{"compound": "am-Ta2O5 with a surface OH concentration of 4.7 per nm²", "system": "Zr atom (in C9H17N2Zr; bonded to 2 N and 5 C, and to O of the surface) of the adsorbed product of the step O-H* + ZrCp(NMe2)3 → O-Zr(C5H5)(NMe2)2* + HNMe2, coverage 0.79 per nm²", "method": "r2SCAN+rVV10", "remark": "one small patch, and a learned potential made the glass; the surface is metastable, as it has a lower form; the product may have lower forms", "minimum bond distance r_min(Zr–N) [Å]": 2.01, "largest bond length d(Zr–N) [Å]": 2.05, "minimum bond distance r_min(Zr–C) [Å]": 2.52, "largest bond length d(Zr–C) [Å]": 2.58, "distance from adsorbate Zr to the bonded surface O atom [Å]": 2.07, "vertical position with respect to the top non-H surface atom prior to adsorption [Å]": 1.2}
{"compound": "H–Ge(100)(2×1) with one Ge–H bond per dimer atom", "system": "Zr atom (in C6H18N3Zr; bonded to 3 N, and to Ge of the surface) of the adsorbed product of the step Ge-H* + Zr(NMe2)4 → Ge-Zr(NMe2)3* + HNMe2, coverage 0.78 per nm²", "method": "r2SCAN+rVV10", "remark": "the product may have lower forms", "minimum bond distance r_min(Zr–N) [Å]": 2.02, "largest bond length d(Zr–N) [Å]": 2.03, "distance from adsorbate Zr to the bonded surface Ge atom [Å]": 2.83, "vertical position with respect to the top non-H surface atom prior to adsorption [Å]": 2.9}